When Cs2Ag2NpSe4 in C2/m is calculated with r2SCAN+rVV10, the effective hole mass parallel to b is 0.46 m_e and the hole eff. mass (a direction) is 2.9 m_e. When KWO2F3 in Imma is calculated with r²SCAN, the hole eff. mass (a direction) is 1.3 m_e. When HgMnBr5 in P-1 is calculated with r2SCAN+U+rVV10, the hole effective mass mh* at 17° to the [101] axis is 1.4 m_e, the hole effective mass mh* at 17° to the [1−1−1] axis is 1.5 m_e and the hole effective mass mh* at 13° to the [110] axis is 3.3 m_e. When Rb2LiLuSb2 in Ibam is calculated with r2SCAN+rVV10, the hole eff. mass (a direction) is 0.54 m_e, the m*h,∥c is 0.60 m_e and the effective hole mass parallel to b is 9.9 m_e. When Be2 O6 Pa1 Rb3 in P-3m1 is calculated with r²SCAN, the mh (∥ ab) is 2.2 m_e. When Co3 K2 S4 in Fmmm is calculated with r²SCAN, the effective hole mass parallel to b is 3.5 m_e, the hole eff. mass (a direction) is 6.7 m_e and the m*h,∥c is 45 m_e. When CsAgLaBr5 in C2/c is calculated with r2SCAN+rVV10, the mh* (10° from a) is 1.5 m_e, the hole effective mass mh* at 10° from the (001) normal is 3.1 m_e and the effective hole mass parallel to b is 4.0 m_e. We ran r²SCAN on Ac1 N6 W2 Y1 in C2/c and found that its hole effective mass mh* at 22° to the [10−1] axis is 0.80 m_e, its effective hole mass parallel to b is 1.7 m_e and its hole effective mass mh* at 10° to the [101] axis is 3.6 m_e.